| Crystal | Case | Functional | Remark | Initial-state Bader charge of Ru (no core hole) [e] | QTAIM charge of Ru in the presence of the core hole, including the hole's charge [e] |
|---|---|---|---|---|---|
| clean Ru(0001) surface | surface Ru atom (bonded to 9 Ru, and to S of the adsorbate; level with the adsorbate-free surface's top heavy atom) beside reacted thiophene (rearranged), at a coverage of 0.99/nm² | r²SCAN on r²SCAN+rVV10 geometries | other products may be lower | 0.05 | -0.25 |